Formula & System & Method & Remark & Result \\
\hline
the gas-phase reaction Al(hfac)Cl2 → Al(hfac)Cl + Cl & hfac: hexafluoroacetylacetonate & ωB97M(2)//PBE0-D3(BJ) & not checked against measurements & heat of reaction, ΔH, at 298 K 440.8 kJ/mol \\
the gas-phase reaction MoO2F2 → MoO2F + F & - & ωB97M(2)//PBE0-D3(BJ) & - & heat of reaction, ΔH, at 298 K 545.2 kJ/mol \\
gas-phase reaction SiHMe(OEt)2 + H2O → SiMe(OH)(OEt)2 + H2 & - & CCSD(T)//PBE0-D3(BJ) & - & ΔrH(298 K) -109.6 kJ/mol \\
the gas-phase reaction Mo(NEt2)6 → Mo(NHEt)(NEt2)5 + C2H4 & - & ωB97M(2)//PBE0-D3(BJ) & not checked against measurements; a species has a lower, rearranged form & ΔrH(298 K) 52.7 kJ/mol \\
the gas-phase reaction Al(CH3CH(CH3)O)(CH3)2 + SiH3NHSiH3 → Al(CH3CH(CH3)O)(N(SiH3)2)(CH3) + CH4 & second reactant: a molecular model of an imide bridge; surface modeled: silicon nitride & ωB97M-V//ωB97X-D3(BJ) & not checked against measurements & reaction enthalpy ΔH$_r$ (298 K) -110.3 kJ/mol; reaction Gibbs energy Δ$_r$G at 100 °C and 1 bar -89.2 kJ/mol; reaction Gibbs energy Δ$_r$G at 200 °C and 1 bar -83.7 kJ/mol; reaction Gibbs energy Δ$_r$G at 300 °C and 1 bar -78.1 kJ/mol; reaction Gibbs energy Δ$_r$G at 400 °C and 1 bar -72.6 kJ/mol \\
gas-phase reaction MoOF4 + SiH3OH → Mo(OSiH3)(OH)F4 & second reactant: a molecular model of a lone silanol, in its smallest model; surface modeled: silica & PW6B95-D3(BJ)//ωB97X-D3(BJ) & not checked against measurements & reaction enthalpy ΔH$_r$ (298 K) 11.9 kJ/mol \\
the gas-phase ligand exchange MoCl4 + SiH2I2 → MoCl3I + SiH2ClI & - & r²SCAN-D4//ωB97X-D3(BJ) & not checked against measurements & reaction enthalpy ΔH$_r$ (298 K) -20.9 kJ/mol \\
the gas-phase reaction cyclo[C(CH2)CHCHCHCH] → cyclo[C(CH2)CHCCHCH] + H & - & r²SCAN-D4//PBE0-D3(BJ) & not checked against measurements & heat of reaction, ΔH, at 298 K 464.2 kJ/mol \\
the gas-phase reaction CH3CH2OH + cyclo[OSiH2OSiH2OSiH2] → CH3CH2OSiH2OSiH2OSiH2OH & second reactant: a molecular model of a siloxane ring of three Si; surface modeled: silica & CCSD(T)//ωB97X-D3(BJ) & not checked against measurements & reaction enthalpy ΔH$_r$ (298 K) -29.8 kJ/mol \\
the gas-phase protolysis PtCl2(CO)2 + CH3CH(CH3)OH → Pt(CH3CH(CH3)O)Cl(CO)2 + HCl & - & CCSD(T)//ωB97X-D3(BJ) & the same calculation in ωB97M-V missed its lab check on transition metals' reaction enthalpies & reaction enthalpy ΔH$_r$ (298 K) 65.1 kJ/mol \\
the gas-phase reaction Al(C2H5)2(acac) → Al(CH3C(O)CHC(CH2)O)(C2H5) + C2H6 & acac: acetylacetonate & r²SCAN-D4//PBE0-D3(BJ) & not checked against measurements & heat of reaction, ΔH, at 298 K 100.0 kJ/mol \\
gas-phase reaction HfCp2Me2 + HF → HfCp2MeF + CH4 & - & CCSD(T)//PBE0-D3(BJ) & - & ΔrH(298 K) -215.7 kJ/mol \\
gas-phase reaction AlH2F → AlHF + H & - & r²SCAN-D4//PBE0-D3(BJ) & not checked against measurements & heat of reaction, ΔH, at 298 K 336.4 kJ/mol \\
gas-phase reaction MoO2F2 + SiH4 → MoO2HF + SiH3F & - & PBE0-D3(BJ) & not checked against measurements & ΔrH(298 K) 13.3 kJ/mol; molar reaction entropy Δ_rS_m at 298 K and 1 bar 21 J/(mol K) \\
gas-phase reaction TaCl4(NiPr2) → TaHCl4 + iPrN=CMe2 & - & PBE0-D3(BJ) & not checked against measurements & ΔrH(298 K) 190.2 kJ/mol; molar reaction entropy Δ_rS_m at 298 K and 1 bar 197 J/(mol K) \\
gas-phase reaction cyclo[CH(SiH3)CHCHCHCH] → CpH + SiH2 & - & optB88-vdW//PBE0-D3(BJ) & not checked against measurements & heat of reaction, ΔH, at 298 K 240.1 kJ/mol \\
gas-phase reaction MoOCl4 + SiF(OSiH3)3 → Mo(OSi(OSiH3)3)Cl4F & second reactant: a molecular model of a fluoride; surface modeled: silica & PW6B95-D3(BJ)//ωB97X-D3(BJ) & not checked against measurements & reaction enthalpy ΔH$_r$ (298 K) 41.4 kJ/mol \\
gas-phase reaction ZrCl3(NEt2) → ZrCl3(NHEt) + C2H4 & - & PBE0-D3(BJ) & not checked against measurements & ΔrH(298 K) 98.1 kJ/mol; molar reaction entropy Δ_rS_m at 298 K and 1 bar 170 J/(mol K) \\
gas-phase reaction Al(EtCp)Cl2 → Al(CH3)Cl2 + cyclo[C(CH2)CHCHCHCH] & - & rev-vdW-DF2//PBE0-D3(BJ) & not checked against measurements & heat of reaction, ΔH, at 298 K 137.1 kJ/mol \\
gas-phase reaction SiEt4 → SiHEt3 + C2H4 & - & PBE0-D3(BJ) & not checked against measurements & ΔrH(298 K) 142.9 kJ/mol; molar reaction entropy Δ_rS_m at 298 K and 1 bar 169 J/(mol K) \\
the gas-phase oxidative addition Ru(Me-amd)2(CO) + HCl → RuH(Me-amd)2Cl(CO) & Me-amd: N,N'-dimethylacetamidinate & r²SCAN-D4//ωB97X-D3(BJ) & the same calculation in ωB97M-V missed its lab check on transition metals' reaction enthalpies; a species has a lower, rearranged form & reaction enthalpy ΔH$_r$ (298 K) -85.9 kJ/mol \\
gas-phase reaction WO2Cl2 → WOCl2 + O & - & ωB97M(2)//PBE0-D3(BJ) & not checked against measurements; a ground state's spin is unsure & heat of reaction, ΔH, at 298 K 692.3 kJ/mol \\
gas-phase ligand exchange NiCp2 + AlCl3 → NiCpCl + AlCpCl2 & - & PW6B95-D3(BJ)//ωB97X-D3(BJ) & not checked against measurements & reaction enthalpy ΔH$_r$ (298 K) 52.6 kJ/mol \\
gas-phase ligand exchange Ni(CH2CHCH2)Cp + AlH3 → NiH(CH2CHCH2) + AlH2Cp & - & CCSD(T)//ωB97X-D3(BJ) & not checked against measurements; a large T1 diagnostic & reaction enthalpy ΔH$_r$ (298 K) 162.5 kJ/mol \\
gas-phase reaction SiH2(NHtBu)2 + NH3 → SiH2(NH2)(NHtBu) + tBuNH2 & - & CCSD(T)//PBE0-D3(BJ) & not checked against measurements & ΔrH(298 K) 3.0 kJ/mol \\
gas-phase reaction VI4 + NH3 → VI3(NH2) + HI & - & r²SCAN-D4//PBE0-D3(BJ) & not checked against measurements & ΔrH(298 K) 41.2 kJ/mol \\
gas-phase reaction Ir(EtCp)(cod) → IrH(cod) + cyclo[C(CHCH3)CHCHCHCH] & cod: 1,5-cyclooctadiene & r²SCAN+rVV10//PBE0-D3(BJ) & not checked against measurements & heat of reaction, ΔH, at 298 K 334.0 kJ/mol \\
the gas-phase reaction Hf(iBu)Cl3 → HfHCl3 + Me2C=CH2 & - & CCSD(T)//PBE0-D3(BJ) & not checked against measurements & ΔrH(298 K) 120.6 kJ/mol \\
the gas-phase reaction SiH3I → SiH2I + H & - & optB88-vdW//PBE0-D3(BJ) & not checked against measurements & heat of reaction, ΔH, at 298 K 362.5 kJ/mol \\
gas-phase ligand exchange between ZnCl$_2$ and BH$_3$ to form ZnHCl and BH$_2$Cl & - & PW6B95-D3(BJ)//ωB97X-D3(BJ) & not checked against measurements & reaction enthalpy ΔH$_r$ (298 K) 9.5 kJ/mol \\
gas-phase reaction Br2 → 2 Br & - & optB88-vdW//PBE0-D3(BJ) & not checked against measurements & heat of reaction, ΔH, at 298 K 203.2 kJ/mol \\
the gas-phase reaction Ru(cymene)(chd) → Ru(chd) + cymene & chd: 1,3-cyclohexadiene, cymene: p-cymene & ωB97M(2)//PBE0-D3(BJ) & not checked against measurements; far from the other functionals & heat of reaction, ΔH, at 298 K 371.3 kJ/mol \\